Computed values

According to PBEsol on HSE06 geometries, a Zr_i center in Si (charge +2, spin 1, about C3v symmetry, nucleus: Si with 4 Si at 2.34 to 2.46 Å and 1 Zr at 2.85 Å, 2.85 Å from the atom with the most spin, mean of 3 alike) has a Voronoi atomic spin population ρ of 0.099 electrons.

According to DD-PBE0 on HSE06 geometries, Mg_Si–N_O in quartz (SiO2) (P3_221) (charge +1, spin 1, about C1 symmetry, nucleus: Si with 4 O at 1.59 to 1.83 Å, 2.92 Å from the atom with the most spin) has a Voronoi atomic spin population ρ of 0.018 electrons.

At the PBEsol on HSE06 geometries level, N on O's site next to interstitial H in monoclinic HfO2 (P21/c) (charge -1, spin 1/2, on the O site with 3 Hf at a mean 2.08 Å, about C1 symmetry, nucleus: Hf with 7 O at 2.05 to 2.26 Å, 5.71 Å from the atom with the most spin) (remark: this charge is never the stable one) shows a Voronoi atomic spin population ρ of 0.015 electrons.

At the r2SCAN on HSE06 geometries level, a Fe_i center in 4H-SiC (4H polytype, charge +1, spin 3/2, about C3v symmetry, nucleus: C with 4 Si at 1.88 to 1.89 Å, 4.99 Å from the atom with the most spin, mean of 3 alike) shows a Voronoi atomic spin population ρ of 0.004 electrons.

At the r2SCAN on HSE06 geometries level, P_Si–P_Si in β-Si3N4 (charge +1, spin 1/2, about C1 symmetry, nucleus: Si with 4 N at 1.72 to 1.73 Å, 2.89 Å from the atom with the most spin) (remark: this charge is never the stable one) shows a Voronoi atomic spin population ρ of 0.032 electrons.

According to DD-PBE0 on HSE06 geometries, a V_Si center in zinc-blende SiGe (F-43m) (an ordered alloy, charge +1, spin 1/2, about C3v symmetry, nucleus: Si with 4 Ge at 2.40 to 2.41 Å, 6.11 Å from the atom with the most spin, mean of 3 alike) (remark: sensitive to the k-mesh) has a Voronoi atomic spin population ρ of 0.018 electrons.